Formula & Symmetry & Functional & Bulk modulus B$_{0}$ [GPa] \\
\hline
Mo$_{3}$VTe$_{8}$ & Pmm2, No. 25 & rVV10 & 38 \\
ZrSc3N4 & Pm-3m & GGA-PBEsol & 231 \\